| compound | symmetry | system | functional | conduction-band deformation potential [eV] |
|---|---|---|---|---|
| orthorhombic InS | Pnnm | - | strained cells' levels (r²SCAN, without spin-orbit coupling) | 2.7 |
| Cd2SeS | P3m1 | - | strained cells' levels (r²SCAN, without spin-orbit coupling) | 4.0 |
| rhombohedral Sb2Te3 | R-3m | - | strained cells' levels (r²SCAN, without spin-orbit coupling) | 3.6 |
| tetragonal Ba3O7Sn2 | I4/mmm | - | strained cells' levels (r²SCAN, without spin-orbit coupling) | 7.0 |
| HfSnO4 | P2/c | temperature: 600, bands: hse06, carriers: electrons, doping: 19 | strained cells' levels (r²SCAN, without spin-orbit coupling) | 7.1 |
| AgCuCdSiTe4 | I-4 | temperature: 600, bands: hse06, carriers: electrons, doping: 19 | strained cells' levels (r²SCAN, without spin-orbit coupling) | 5.9 |
| chalcopyrite BCuS2 | - | - | strained cells' levels (r²SCAN, without spin-orbit coupling) | 3.3 |
| rhombohedral Mg4Se3Te | R3m | - | strained cells' levels (r²SCAN, without spin-orbit coupling) | 2.7 |
| B4 magnesium selenide | - | - | strained cells' levels (r²SCAN, without spin-orbit coupling) | 3.3 |
| tetragonal silver gallium disulfide | - | - | strained cells' levels (r²SCAN, without spin-orbit coupling) | 5.8 |
| cadmium(II) telluride | - | - | strained cells' levels (r²SCAN, without spin-orbit coupling) | 5.6 |
| tetragonal CuGaSe4Sn | I-4 | - | strained cells' levels (r²SCAN, without spin-orbit coupling) | 2.1 |
| orthorhombic Cd4STe3 | Pmm2 | - | strained cells' levels (r²SCAN, without spin-orbit coupling) | 4.2 |
| orthorhombic GaLaOSe2 | Pca2_1 | - | strained cells' levels (r²SCAN, without spin-orbit coupling) | 5.0 |
| rhombohedral Pb2SeTe | R-3m | - | strained cells' levels (r²SCAN, without spin-orbit coupling) | 2.4 |
| CdAlBiTe | R3m | - | strained cells' levels (r²SCAN, without spin-orbit coupling) | 6.6 |
| orthorhombic magnesium tin nitride | Pna2_1 | - | strained cells' levels (r²SCAN, without spin-orbit coupling) | 2.0 |
| Mg2ZnS3 | Cc | - | strained cells' levels (r²SCAN, without spin-orbit coupling) | 4.2 |
| orthorhombic As4Ga4HgSe | Imm2 | temperature: 600, bands: hse06, carriers: electrons, doping: 19 | strained cells' levels (r²SCAN, without spin-orbit coupling) | 8.0 |
| orthorhombic RbF·H2O | Pnma | - | strained cells' levels (r²SCAN, without spin-orbit coupling) | 3.5 |
| rhombohedral CdInSbTe | R3m | - | strained cells' levels (r²SCAN, without spin-orbit coupling) | 6.8 |
| monoclinic AlCuSTe | Cc | - | strained cells' levels (r²SCAN, without spin-orbit coupling) | 2.3 |
| orthorhombic zinc tin nitride | Pna2_1 | - | strained cells' levels (r²SCAN, without spin-orbit coupling) | 3.8 |
| orthorhombic BeCdSe2 | Pna2_1 | - | strained cells' levels (r²SCAN, without spin-orbit coupling) | 5.0 |
| cubic CdMg3Se4 | P-43m | - | strained cells' levels (r²SCAN, without spin-orbit coupling) | 3.0 |
| hexagonal Rb2Te2 | P-62m | - | strained cells' levels (r²SCAN, without spin-orbit coupling) | 1.8 |
| Cd5SeS4 | R3m | - | strained cells' levels (r²SCAN, without spin-orbit coupling) | 3.9 |
| monoclinic AlGaSnTe | Cc | - | strained cells' levels (r²SCAN, without spin-orbit coupling) | 2.7 |
| monoclinic silicon ditelluride | C2/c | temperature: 600, bands: hse06, carriers: electrons, doping: 19 | strained cells' levels (r²SCAN, without spin-orbit coupling) | 0.4 |
| tetragonal Ga4Sb2SnTe | I-4 | temperature: 900, bands: hse06, carriers: electrons, doping: 19 | strained cells' levels (r²SCAN, without spin-orbit coupling) | 5.2 |
| orthorhombic germanium(II) sulfide | Pnma | - | strained cells' levels (r²SCAN, without spin-orbit coupling) | 5.0 |
| rhombohedral BiSb3Te6 | R3m | temperature: 600, bands: hse06, carriers: electrons, doping: 19 | strained cells' levels (r²SCAN, without spin-orbit coupling) | 3.1 |